Calculated properties

With LDA, we obtain for trigonal Hf₃ZrBi₂P₂ [#156] a mean atomic volume of 20.5 Å³ per atom.
Calculations on triclinic GaAlTeSSe [#1] with SCAN+rVV10 yield a mean atomic volume of 25.9 Å³ per atom.